DFT results

At the TPSS level, CaLaPt2Ni6B2 [P6/mmm] (+2% biaxial strain in the (0001) plane) shows a N(E) within ~0.4 eV of E_F of 0.490 states/eV per atom.
At the r²SCAN level, La₆UO₁₂ [R3̄] (ε_biax = +1.5% in the (0001) plane, all other strains zero) shows an ε_s of 19.8.
According to r²SCAN, ZrNbIr₁₀ [C2/m] has a volume per atom of 14.9 Å³/atom.
According to r²SCAN, VMo₅N₃ [P3m1] has an enthalpy of formation of -0.40 eV per atom.
At the r²SCAN level, WSb₄ [C2/c] shows a volume per atom of 27.0 Å³/atom.
At the r²SCAN level, TiSiC₂ [P6₃mc] shows a volume per atom of 11.7 Å³/atom.
According to MACE-MPA-0 (machine-learned potential), In₅BP₂As₄ [P4mm] has a wavenumber of the lowest-lying optical phonon at the Brillouin zone centre (negative if imaginary) of -513.4 1/cm.
According to HSE, Cu2AlInO4 [R-3m] (on the lattice of Cu2InGaO4) has a c33 of 395.5 GPa, a c44 of 28.82 GPa, a Poisson's ratio from the Hill-averaged bulk and shear moduli of 0.337, a longitudinal wave velocity of the polycrystalline aggregate of 5.893 km s⁻¹, a polycrystalline shear wave velocity of 2.922 km s⁻¹ and a Debye temperature Θ_D from the average sound velocity of 422.4 K.
At the rMGGAC level, SrPbGeSe₄ [Ama2] (sheared by +3.6% between the [100] and [010] axes) shows a median of the optical transition energies of 5.271 eV.
At the r²SCAN level, CaNiAl4Ge2 [R-3m] shows a density of 3.867 g/cm3, an average nearest-neighbor distance of 2.533 Å, a unit-cell edge length a of 4.081 Å, a c of 31.43 Å and an avg. NN distance at the Ni site (8 neighbors) of 2.455 Å.
According to r²SCAN, Ti2ZnN [R-3m] has a volume per atom of 13.0 Å³/atom.
According to r²SCAN, Ni₈Zn [I4/mmm] has an incompressibility of 205 GPa.
According to HSE, LiLuNiSi [F-43m] has a calculated energy gap of 0.82 eV.
According to HSE, Ga₄BP₅ [R3m] (under 9 GPa pressure) has an electron effective mass of 0.38 m0.
At the HSE level, ordered BeGeP₁.₅As₀.₅ [C2] shows an electron effective mass of 0.35 m0.
At the HSE level, FeCo₄Pt [P6/mmm] shows a largest atomic spin magnetic moment of 3.329 μ_B.
According to AFQMC, LiAgAlInS₄ [I4̄] has an E_coh per atom of 3.899 eV per atom.
At the r²SCAN level, SrCaPdNiAs₄ [P1] shows a volume per atom of 20.5 Å³/atom.
According to HSE, Lu₃Cu₃SeS₅ [P31m] has a calculated direct band gap of 3.030 eV and a hole effective mass m_h* harmonically averaged over directions of 0.955 m0.
According to HISS, La₄Y₂Ge₃Se₃ [P1̄] (remark: doubtful: it includes the strain energy of another functional's geometry) has an energy per atom referenced to the C2/m atomic arrangement of 0.277 meV/atom.
At the PET-MAD-S 1.6 (machine-learned potential) level, Pb3SnS4 [Pmn21] shows a volume per atom of 26.7 Å³/atom.
According to WC, Co₂Al₃ [P3̄m1] (ε_biax = +2% in the (112̄0) plane, all other strains zero) has a calculated energy gap of 0.00 eV.
At the GGA-PBEsol level, SrZn2Au2Al2 [R-3m] (remark: without LO-TO splitting) shows a highest optical phonon frequency at Γ of 304 1/cm.
At the PET-OMat-S (machine-learned potential) level, In₄HgTe₃ [Pmmm] shows an energy per atom referenced to the P2/c atomic arrangement of 12.03 meV/atom.